Simulation summary

Calculations on SmIrSb [Pnma, #62] with r2SCAN+rVV10 (remark: 4f moments left out) yield a net moment of 0.00 μB/atom.